First-principles data

r2SCAN predicts that rhodium on the magnesium site (RhMg) in B1 MgO (total magnetic moment 0 μB for q = +1 and 1 μB for q = 0) (remark: such values missed their lab check) has an emission width at 0 K (electron capture at charge +1) of 0.75 eV and an emission width at 0 K (hole capture at charge 0) of 0.72 eV.
HISS predicts that lead on the gallium site (PbGa) in β-Ga2O3 (on Ga bonded to 6 O at 2.00 Å on average, magnetization 0 μB per cell at charge +1 and 1 μB per cell at charge 0) (remark: one charge is never the lowest (negative U); the host also self-traps holes; such values missed their lab check) has an emission width at 0 K (hole capture at charge 0) of 0.60 eV.
DD-r2SCAN gives a tin–tantalum defect pair (SnHf–TaHf) in monoclinic HfO2 (total magnetic moment 1 μB for q = 0 and 0 μB for q = -1) (remark: one charge is never the lowest (negative U); the host also self-traps holes; such values missed their lab check) an emission width at 0 K (hole capture at charge -1) of 0.59 eV.
r2SCAN predicts that Ti on Si's site next to a vacancy of N in beta-Si3N4 (P63/m) (on the N site with 3 Si neighbours at a mean 1.73 Å, net spin 0 μB at charge +1 and 1 μB at charge 0) (remark: such values missed their lab check) has an emission width at 0 K (electron capture at charge +1) of 0.54 eV.
HISS predicts that a tantalum interstitial (Ta(i)) in alpha-GaN (N↑ − N↓ equivalent to 1 μB at q = +4 and 0 μB at q = +3, higher-lying local minimum at q = +3) (remark: the same atoms are lower as another defect; an unsure charge correction; such values missed their lab check) has an emission width at 0 K (electron capture at charge +4) of 0.32 eV.
HISS gives a gold–sodium defect pair (Au(Si)–Na(i)) in c-Si (total magnetic moment 1 μB for q = +1 and 0 μB for q = 0) (remark: the spin is unsure; such values missed their lab check) an emission width at 0 K (electron capture at charge +1) of 0.13 eV and an emission width at 0 K (hole capture at charge 0) of 0.13 eV.
HSE06 gives a zirconium–oxygen defect pair (Zr(Si)–O(i)) in α-quartz SiO2 (N↑ − N↓ equivalent to 1 μB at q = -1 and 0 μB at q = -2, higher-lying local minimum at q = -1) (remark: such values missed their lab check) an emission width at 0 K (electron capture at charge -1) of 0.72 eV and an emission width at 0 K (hole capture at charge -2) of 0.62 eV.
DD-r2SCAN predicts that a carbon–carbon defect pair (C(i)–C(i)) in 4H-SiC (total magnetic moment 0 μB for q = +2 and 1 μB for q = +1) (remark: such values missed their lab check) has an emission width at 0 K (electron capture at charge +2) of 0.57 eV.